{"formula": "amorphous InGaZnO4 of low density (5.24 g/cm³)", "case": "Ga atom (bonded to 4 O; 3.04 Å from the defect) at an O vacancy holding two H (charge +2; as one H on metal and a hydroxyl; the missing O was bonded to 2 Ga and 1 Zn; nearest metals Ga at 1.7 Å, Ga at 1.9 Å, In at 4.0 Å, Ga at 4.0 Å and Zn at 4.2 Å)", "xc": "DFT-r2SCAN", "remark": "such values missed their lab check; a learned potential made the glass", "⁷¹Ga quadrupolar coupling constant C_Q [MHz]": -31.5, "electric-field-gradient (EFG) asymmetry η": 0.39}